When Co2BaSb2 [Fmmm] is calculated with DFT (PBEsol), the DOS within ~0.4 eV of EF is 0.794 states/eV per atom, the degree of spin polarisation around EF is -13.41 % and the largest local spin magnetic moment μ_spin is 0.852 μ_B.

We ran PBEsol on HSE06 bands + spin-orbit coupling on YLiSeTe [R3m] and found that its electron mobility (directional average, 300 K) is 55.14 cm2/V·s, its μe in the basal plane at 300 K is 58.87 cm2/V·s, its electron mobility along the c axis at 300 K is 47.70 cm2/V·s, its p-type carrier mobility at 300 K (orientational average) is 45.96 cm2/V·s, its hole mobility perpendicular to the c axis at 300 K is 62.60 cm2/V·s and its 300 K hole mobility along the crystallographic c axis is 12.68 cm2/V·s.

We ran r2SCAN+D3(BJ) on Pt5Se6Te4 [P3m1] (+2.25% uniaxial strain along [11-20], other dimensions held) and found that its avg. NN distance rNN is 2.586 Å, its shortest Pt–neighbor distance in the first coordination shell is 2.547 Å and its longest Pt–neighbour distance in the first coordination sphere is 2.659 Å.

When Sn2BaTl2Te4 [C2/m] is calculated with hybrid DFT (HSE06), the softest optical mode frequency at q = 0 (negative if unstable) is 17.85 cm⁻¹.

We ran r2SCAN+D3(BJ) on Zn3Sn2Te5 [I-4m2] and found that its volume is 34.0 Å^3/atom.

We ran hybrid DFT (HSE06) on ZrBiSe [Immm] and found that its theoretical energy gap is 0.00 eV.

We ran MACE-MPA-0 (machine-learned potential) on YHfIrZn [F-43m] and found that its compression modulus is 118 GPa.

We ran PET-MAD-S 1.6 (machine-learned potential) on In3Al3P2Sb4 [P3m1] and found that its volume is 28.9 Å^3/atom.

When Li5RbO6 [Imm2] is calculated with MACE-MPA-0 (machine-learned potential), the ω_max(Γ) of the simulation cell is 877.2 cm⁻¹.

We ran AM05 on InZnPdBa [R3m] and found that its volume is 26.1 Å^3/atom.

When AlRh2Ta [I4/mmm] is calculated with optPBE-vdW, the DOS within ~0.2 eV of EF is 0.468 states/eV per atom, the ⟨vF⟩ is 3.592 10⁵ m/s, the direction-averaged ωp is 3.675 eV, the in-plane Drude plasma frequency is 3.013 eV, the ħω_p,c is 4.728 eV and the product of resistivity and electron mean free path, averaged over directions is 17.66 10⁻¹⁶ Ω m².

We ran DFT (LDA) on Ga4AlN3O3 [Pmm2] and found that its me* is 0.27 m0.

We ran WC on Ni2W [Immm] (-2% biaxial strain in the (001) plane) and found that its DOS within ~0.2 eV of EF is 0.590 states/eV per atom and its ⟨vF⟩ is 4.121 10⁵ m/s.

We ran DFT (PBEsol) on Cr3Si-type V3As and found that its formation energy per atom is -0.52 eV/atom.

When Mo2W4TiTa [P-4m2] is calculated with DFT (PBEsol), the formation energy per atom is -0.12 eV/atom.

We ran MACE-MPA-0 (machine-learned potential) on WNb3Ta2C6 [P3m1] (remark: without LO-TO splitting) and found that its highest-frequency Γ mode without LO–TO splitting is 663 cm⁻¹.

When MoPt3 [Pmmn] is calculated with HISS, the DOS within ~0.2 eV of EF is 0.488 states/eV per atom.

When NbTaGe [I4mm] (on the lattice of TaNbSn) is calculated with hybrid DFT (HSE06), the theoretical energy gap is 0.00 eV.

When Cu3Ni2 [P-3m1] is calculated with DFT (LDA), the DOS within ~0.2 eV of EF is 1.210 states/eV per atom.

We ran HISS on ZnSrSi [P63/mmc] (on the lattice of BaZnSi) and found that its theoretical energy gap is 0.00 eV.

We ran DFT (r2SCAN) on GaHf5N4 [I4/m] (at 6 GPa) and found that its DOS within ~0.2 eV of EF is 0.286 states/eV per atom.

We ran DFT (PBEsol) on InGaAlAs3 [P3m1] (+3% uniaxial strain along [0001]) and found that its strain energy per atom is 7.629 meV atom⁻¹ and its stress along the uniaxial loading direction (positive for tension) is 3.266 GPa.

We ran SCAN on Sc2LaO4I [P4/mmm] (remark: doubtful: the cell isn't fully relaxed) and found that its directionally averaged hole effective mass (harmonic mean) is 0.599 m0.

When Ga2Al5N7 [R3m] is calculated with DFT (PBEsol), the me* is 0.40 m0.